First-principles data

formula; system; functional; remark; diagonal component of the surface stress tensor along the 4.30 Å cell edge (tension positive) [N/m]; in-plane surface stress normal to the 4.30 Å lattice vector (positive = tensile) [N/m]
unsupported (001) nanosheet of 10 cation layers taken from the Pbcn polymorph of GeO2 (isostructural with α-PbO2); 4.3 x 5.3 x 4.8 Å reference cell for hkl, uncovered surfaces; r2SCAN+rVV10; not checked against measurements; -0.68; -5.52